ordered Mg3As1.5P0.5 (R-3m) was studied in PBEsol, where its direction-averaged hole mass m_h (harmonic mean) equals 0.468 m_e.
Within PBEsol, MgCdHgSe3 (P3m1) ((11-20) biaxial strain, ε = -1.6%) (remark: doubtful: the gap is so narrow that the bands may be inverted) is found to have a direction-averaged hole mass m_h (harmonic mean) of 0.091 m_e.
Al2BP3 (P3m1) was studied in TPSS, where its direction-averaged hole mass m_h (harmonic mean) equals 0.422 m_e.
Within PW91, a nanosheet of ordered GaTeCl0.5I0.5 (in-plane ε_xx = ε_yy = +1.5%) is found to have a direction-averaged hole mass m_h (harmonic mean) of 0.411 m_e.
Within r²SCAN, AlSiGeNbO8 (I-4m2) is found to have a direction-averaged hole mass m_h (harmonic mean) of 2.333 m_e.
titanium orthosilicate (Cmmm) was studied in LDA, where its direction-averaged hole mass m_h (harmonic mean) equals 1.806 m_e.
Al4Ga3As7 (R3m) (+1.5% [1-100]/[0001] shear strain) was studied in PBE, where its direction-averaged hole mass m_h (harmonic mean) equals 0.169 m_e, its E_strained − E_unstrained equals 0.597 meV per atom and its τ equals 0.542 GPa.
Within PBE+D3(BJ), Ta2Mo2O11 (R-3m) (remark: doubtful) is found to have a direction-averaged hole mass m_h (harmonic mean) of 2.242 m_e.
ordered Sn0.75Si0.25O2 (R-3) was studied in vdW-DF2, where its direction-averaged hole mass m_h (harmonic mean) equals 2.531 m_e.
Within PBEsol, MgCu2SnS4 (I-4) (+1.5% [001] uniaxial strain) is found to have a direction-averaged hole mass m_h (harmonic mean) of 0.248 m_e, an E_strained − E_unstrained of 0.589 meV per atom and a uniaxial stress (tension positive) of 0.677 GPa.
ScCu2GaO4 (P-3m1) (at 6 GPa) was studied in r²SCAN (remark: doubtful), where its direction-averaged hole mass m_h (harmonic mean) equals 1.001 m_e.
ordered Sn1.5Ge1.5N4 (C2) (+1% axial strain along [100] at fixed cross-section) was studied in GLLB-SC (remark: doubtful), where its direction-averaged hole mass m_h (harmonic mean) equals 1.987 m_e.